Computed values

Crystal	Symmetry	Theory	ε(0)
Sr3In2As4	Pnnm	r2SCAN and r2SCAN+rVV10	16.8
RbUO3	Pm-3m	r2SCAN+U and HSE06	17.8
Na<sub>2</sub>Pd(SeO<sub>4</sub>)<sub>2</sub>	P-1, triclinic	r2SCAN	5.2
CoC<sub>4</sub>N<sub>6</sub>	Pnnm, orthorhombic	r2SCAN and HSE06	4.0